First-principles data

1. As1 Ga1 In1 Sb1(112̄0) (R3m, rhombohedral), film thickness 4.4 Å: PBE ionization energy 5.04 eV
2. Al1 N6 Sc5(101̄0) (P31m, trigonal), film thickness 5.4 Å: PBEsol ionization energy 3.07 eV
3. S1 Se1 Zr1 (P3m1, trigonal), two-dimensional structure, N = 2 layers: PBE+D3(BJ) ionization energy 5.77 eV
4. K2PdAs2 (Cmcm), (100) surface, 13.2 Å film: r2SCAN ionization energy 2.60 eV
5. InCu3O2 (R-3m), (0001) surface, 6.5 Å film: PBE+U ionization energy 4.90 eV
6. In2AlPAs2 (Cm), (010) surface, 6.3 Å film: PBE ionization energy 5.20 eV
7. Al2 Ga1 Sb3(010) (Cm, monoclinic), film thickness 19.6 Å: PBE ionization energy 4.64 eV
8. B1 C2 N1(110) (P222₁, orthorhombic), film thickness 10.2 Å: PBE ionization energy 5.46 eV
9. Hf1 S1 Se1 (P3m1, trigonal), two-dimensional structure, N = 5 layers: PBE+D3(BJ) ionization energy 5.67 eV
10. S1 Se1 W1 (P3̄m1, trigonal), two-dimensional structure, N = 2 layers: r2SCAN ionization energy 5.80 eV
11. zincblende boron nitride(110), film thickness 7.6 Å: PBEsol ionization energy 6.62 eV
12. γ-CuBr (F-43m), (110) surface, 7.9 Å film: PW91 (remark: doubtful: the cells may differ in a second way, such as a distortion that only some of them made, so their differences needn't come from the stated change) ionization energy 5.31 eV